Computed values

Task: estimate the PBEsol+D3(BJ) result for C₂H₁₂Tl₂N₂ (P2₁/c, No. 14) (remark: doubtful: it includes the strain energy of another functional's geometry).
Answer: enthalpy of formation 0.03 eV per atom

Task: estimate the DFT (r2SCAN) result for AlScSi₂ (P-3m1, No. 164).
Answer: lattice constant a 4.039 Å, unit-cell edge length c 10.09 Å, ρ_calc 2.986 g/cm^3 and nearest-neighbor distance averaged over all atoms 2.520 Å

Task: estimate the hybrid DFT (HSE06) result for InBiCa₂S₅ (Cmc2₁, No. 36).
Answer: calculated band gap 2.42 eV

Task: estimate the DFT (r2SCAN) result for SnMnScN (P-6m2, No. 187).
Answer: cell volume per atom 16.1 Å³ per atom

Q: What does DFT (PBEsol) give for BaCaCdP2 (Cmc21) (on the lattice of BaCaZnP2)?
A: The direction-averaged hole mass mh (harmonic mean) is 0.306 m_0.

Task: estimate the hybrid DFT (HSE06) result for AlAgNiTa (F-43m, No. 216).
Answer: min. optical phonon freq. at Γ (imag. as negative) 142.8 cm^-1

Q: What does MACE-MPA-0 (machine-learned potential) give for CaMgCu2P2 (P-3m1)?
A: The elastic constant C44 is 27.94 GPa, the Poisson's ratio νH in the Hill approximation is 0.301, the longitudinal wave speed cL in a polycrystal is 5.355 km/s, the isotropic aggregate VS is 2.855 km/s and the Debye characteristic temperature from elastic data is 370.2 K.

Q: What does DFT (r2SCAN) give for Co₄Fe₃ (I4/mmm, No. 139) (remark: doubtful: it includes the strain energy of another functional's geometry)?
A: The enthalpy of formation is -0.19 eV per atom.

Task: estimate the DFT (PBEsol) result for orthorhombic CuSrO₂ (-2% uniaxial deformation along [010]).
Answer: magnetic moment per atom 0.00 μB per atom

Task: estimate the DFT (PBEsol) result for V₃Te₄ (R-3, No. 148) (remark: doubtful: the cell is unstable against strain in DFT).
Answer: elastic constant C11 40.04 GPa, elastic constant C12 84.63 GPa, elastic constant C13 38.98 GPa, elastic constant C33 72.97 GPa and elastic constant C44 -82.25 GPa

Q: What does DFT (r2SCAN) give for Ti₃Si₅C₈ (P3m1, No. 156) (-2% (11-20) biaxial strain)?
A: The cell volume per atom is 11.1 Å³ per atom.

Task: estimate the HISS result for Co₆IrCu₂Ru₆ (Cm, No. 8) (remark: not the ground state).
Answer: magnetic moment per atom 1.47 μB per atom